zinc telluride (space group F-43m, cubic), mode I cleavage on (111), interlayer spacing 2.65 Å at the cut, Zn termination on one face and Te on the other
functional: r2SCAN
remark: on a k-mesh that may miss the band edges
calculated energy gap Eg with the separation across the cleavage plane rigidly increased by 0.15 Å: 1.70 eV
calculated energy gap Eg with the separation across the cleavage plane rigidly increased by 0.3 Å: 1.56 eV
calculated energy gap Eg with the separation across the cleavage plane rigidly increased by 0.45 Å: 1.36 eV
calculated energy gap Eg with the separation across the cleavage plane rigidly increased by 0.6 Å: 1.14 eV
calculated energy gap Eg with the separation across the cleavage plane rigidly increased by 0.68 Å: 1.01 eV
calculated energy gap Eg with the separation across the cleavage plane rigidly increased by 0.8 Å: 0.82 eV